{"compound": "N dangling bond (backed by three Ga) with S in place of the N near the interface of Al2O3 on GaN(0001)", "system": "1.3 Å inside GaN from interface 2, Al2O3/GaN on the (000-1) N face", "method": "HISS", "remark": "one site in one model; not checked against measurements", "passivation reaction energy (negative if exothermic) exchanging atoms with orthorhombic S8 and N2 molecules (Fermi level at mid-gap of GaN) [eV]": -1.85}
{"compound": "single Sn atom on free-standing monolayer 1H-MoSe2 with a V_MoSe6 vacancy complex (one Mo and its six Se neighbours missing)", "method": "RPBE on r2SCAN+rVV10 geometries", "remark": "the same calculation in r2SCAN+rVV10 missed its lab check; the empty opening is metastable", "binding energy (at its deepest site, against the free atom, positive if bound) [eV]": 6.08, "energy relative to an adatom on the pristine sheet (at its deepest site) [eV]": -5.49}
{"compound": "amorphous InGaZnO4", "system": "In atom (with a share of the trapped electrons; neighbours O at 2.11, 2.12, 2.19 and 2.36 Å; nearest metal In at 3.07 Å; 1.75 Å from the defect) at an O vacancy (charge 0; the missing O was bonded to 3 In and 1 Ga; nearest metals In at 1.8 Å, In at 2.0 Å, In at 2.2 Å, Ga at 2.4 Å and Ga at 3.3 Å)", "method": "HSE06 ΔSCF on r2SCAN geometries", "remark": "not checked against measurements; a learned potential made the glass", "core-level In 3d binding-energy shift (relative to its element's mean in the defect-free film) [eV]": -0.27}
{"compound": "Si(100)-2×1 saturated with one NH2 and one H per dimer (NH2 groups aligned on one side of the row)", "system": "band of the antisymmetric Mo-O stretch of O bonded to Mo (one mode per cell) at the reacting site after the step N-H* + MoO2Cl2 → N-MoO2Cl* + HCl, cell area 1.2 nm²", "method": "r2SCAN+rVV10", "remark": "the product may have lower forms", "harmonic wavenumber [cm-1]": 960, "harmonic wavenumber with D in place of H [cm-1]": 973}
{"compound": "gas-phase reaction Al(OMe)3 → AlH(OMe)2 + HCHO", "method": "ωB97M-V//PBE0-D3(BJ)", "remark": "not checked against measurements", "reaction enthalpy at 298 K [kJ/mol]": 207.8, "Gibbs energy of reaction at 298 K and 1 bar [kJ/mol]": 160, "Gibbs energy of reaction at 500 K and 1 bar [kJ/mol]": 125, "Gibbs energy of reaction at 700 K and 1 bar [kJ/mol]": 90}
{"compound": "hexagonal SiC", "space_group": "P63mc, hexagonal", "system": "γ-line for a rigid shift of 1/3[2-1-10] on the (0001) plane, 4H, shuffle-set plane, ε⊥ = 3% (tensile), constant normal stress with its work term included", "method": "LDA on r2SCAN geometries", "remark": "not checked against measurements", "unstable stacking fault energy (also relaxed sideways) [mJ/m²]": 3610}
{"compound": "Ru (0001), bare", "system": "reaction PhSH → SPh* + H* (by S-H scission; PhSH = benzenethiol), 1.01 nm² supercell, gas pressure 10 Pa", "method": "transition-state theory on r2SCAN+rVV10", "remark": "this method missed its lab check on sticking probabilities; the saddle may be that of another motion", "log10 of the net rate per site in s⁻¹, ignoring competing reactions (150 °C)": 4.4, "log10 of the net rate per site in s⁻¹, ignoring competing reactions (250 °C)": 4.3, "log10 of the net rate per site in s⁻¹, ignoring competing reactions (350 °C)": 4.3, "log10 of the net rate per site in s⁻¹, ignoring competing reactions (450 °C)": 4.3}
{"compound": "hydroxylated β-Ga2O3(010) with 5.8 terminal and 5.8 bridging OH/nm²", "system": "reaction (O)2GaEt* + H2O → (O)2Ga(OH)* + C2H6 (co-reactant's ligand exchange; following O-H* + GaEt3 → O-GaEt2* + C2H6 and then O-H* + O-GaEt2* → (O)2GaEt* + C2H6; the grafted Ga is bonded to two O and two OH of the surface), 1.37 nm² surface cell", "method": "transition-state theory on ωB97M-V//r2SCAN+rVV10", "remark": "r2SCAN+rVV10 missed its lab check on barriers; a higher saddle may lie on the way; the barrier may be largely the molecule's release from another site", "log10 of the rate constant of crossing the barrier in s⁻¹ (from the adsorbed state, 400 °C)": 2.3}
{"compound": "bixbyite In2O3", "space_group": "Ia-3", "system": "Fe on In's site, charge +1, spin 2, on the In site with 6 O at a mean 2.19 Å, about C2 symmetry, nucleus: In with 6 O at 2.12 to 2.29 Å, 3.33 Å from the atom with the most spin, mean of 2 alike", "method": "PBEsol on HSE06 geometries", "remark": "the sign means little, as η is near 1", "quadrupole coupling eQVzz/h of ¹¹⁵In [MHz]": 115}
{"compound": "H2S adsorbed on bare Cu(111)", "system": "coverage 1.14 per nm², intact", "method": "vdW-DF2", "remark": "the same calculation in r2SCAN+rVV10 missed its lab check", "adsorption energy (negative if bound) [eV]": -0.26}
{"compound": "gaseous SiEt3", "system": "name: triethylsilicon", "method": "binary-encounter-Bethe (BEB) theory on Hartree-Fock orbitals with an ωB97M-V threshold", "remark": "not checked against measurements", "peak total electron-impact ionization cross section [Å²]": 20.2, "electron energy at the peak of the ionization cross section [eV]": 70}
{"compound": "dissociation of GeF2Br2 into GeF2Br and Br in the gas phase", "method": "CCSD(T)//ωB97X-D3(BJ)", "remark": "not checked against measurements", "bond dissociation energy at 0 K [eV]": 3.32}